Computed values

Na₂BaV₂O₇ (sodium barium vanadium oxide) (Cmcm) by PBE+U -> cell parameter a 19.34 Å, lattice parameter b 5.538 Å, lattice constant c 5.555 Å
PbSiSb₂ (R3m) by PBE+D3(BJ) -> cell parameter a 4.142 Å, lattice constant c 27.94 Å, density ρ 5.746 g/cc, average nearest-neighbor distance ⟨dNN⟩ 2.681 Å